atomic boron on W(110), 1.8 B atoms/nm², most stable site by rev-vdW-DF2 → height of B above the clean surface's top atoms 1.26 Å, distance from B to the nearest W 2.10 Å, Bader charge of B -0.67 e